Simulation summary

wurtzite beryllium oxide, beryllium-site gallium, q = -1 by DFT (r2SCAN) -> on-site spring constant k_min of gallium in the most compliant direction 12.4 eV/Å², middle eigenvalue of the on-site force-constant matrix of Ga 12.4 eV/Å², largest eigenvalue of the on-site force-constant matrix of Ga 14.6 eV/Å²